SrAu₃Ge (space group #99) by r²SCAN with spin-orbit coupling => mean spin splitting at the Fermi level in r2SCAN 177 meV
InPbBi (space group #187) by r²SCAN with spin-orbit coupling => mean spin splitting at the Fermi level in r2SCAN 186 meV
SrRh₆As₄ (space group #187) by r²SCAN with spin-orbit coupling => mean spin splitting at the Fermi level in r2SCAN 18 meV
ullmannite-type PdSbS (space group #198) by r²SCAN with spin-orbit coupling => mean spin splitting at the Fermi level in r2SCAN 18 meV
LiWIr₂ (space group #160) by r²SCAN with spin-orbit coupling => mean spin splitting at the Fermi level in r2SCAN 85 meV
LaPtSi (space group #187) by r²SCAN with spin-orbit coupling => mean spin splitting at the Fermi level in r2SCAN 163 meV
HfReSi (space group P-62m) by r²SCAN with spin-orbit coupling => mean spin splitting at the Fermi level in r2SCAN 117 meV
MgIr₂Pt (space group #44) by r²SCAN with spin-orbit coupling => mean spin splitting at the Fermi level in r2SCAN 105 meV
RbAgPb₃ (space group #107) by r²SCAN with spin-orbit coupling => mean spin splitting at the Fermi level in r2SCAN 230 meV
MgTl₃ (space group #44) by r²SCAN with spin-orbit coupling => mean spin splitting at the Fermi level in r2SCAN 114 meV
Ba₂SnBi₂ (space group #44) by r²SCAN with spin-orbit coupling => mean spin splitting at the Fermi level in r2SCAN 114 meV
Au₃HgBi₂ (space group #187) by r²SCAN with spin-orbit coupling => mean spin splitting at the Fermi level in r2SCAN 101 meV